We ran revPBE on tin substituting for gallium in ordered ScGa<sub>0.5</sub>Al<sub>0.5</sub>O<sub>3</sub> in R3, rhombohedral (1 out of 4) and found that its net spin magnetic moment per cell is 1 μ_B and its maximum atom-resolved spin moment is 0.336 μ_B.
We ran DFT-PBE on a neutral N vacancy (site 2 of 8) in GeSi2N4 in Pm (28-atom cell) (remark: doubtful) and found that its net spin magnetic moment per cell is 0.958 μ_B.
We ran DFT-r2SCAN on arsenic substituting for silicon (site 5 of 9) in ordered Ge<sub>0.25</sub>Si<sub>0.75</sub> in P3m1, trigonal (1 out of 27) (remark: doubtful) and found that its net spin magnetic moment per cell is 0.250 μ_B and its maximum atom-resolved spin moment is 0.016 μ_B.
When tin substituting for gallium (site 2 of 4) in ordered Ga<sub>0.5</sub>Al<sub>0.5</sub>N in R3m, rhombohedral (doped with 8.33% tin) is calculated with DFT (LDA) (remark: doubtful), the net spin magnetic moment per cell is 0.310 μ_B and the maximum atom-resolved spin moment is 0.120 μ_B.
We ran DFT-PBEsol on Bi substituting for Ge in Sn3Ge2SiN8 in Imm2 (1 in 4) (remark: doubtful) and found that its net spin magnetic moment per cell is 0.128 μ_B and its maximum atom-resolved spin moment is 0.023 μ_B.
When a neutral vacant chromium site in copper chromium disulfide in R3m, rhombohedral (biaxially strained by +3% in the (0001) plane, cell of 28 atoms) is calculated with DFT (LDA) (remark: doubtful: the moment doesn't fit the electron count, so bands are partly filled on this k-mesh), the net spin magnetic moment per cell is 15.15 μ_B and the maximum atom-resolved spin moment is 2.578 μ_B.
When a neutral vacant indium site in ordered In<sub>0.25</sub>Ga<sub>0.75</sub>Se in P2<sub>1</sub>/m, monoclinic (calculated in a cell of 32 atoms) is calculated with DFT-PBE (remark: doubtful), the net spin magnetic moment per cell is 0.373 μ_B and the maximum atom-resolved spin moment is 0.145 μ_B.
We ran DFT-PBEsol on Co substituting for Cu in Cu3Sn in P63/mmc (16.7% Co) (remark: doubtful) and found that its net spin magnetic moment per cell is 0.424 μ_B and its maximum atom-resolved spin moment is 0.416 μ_B.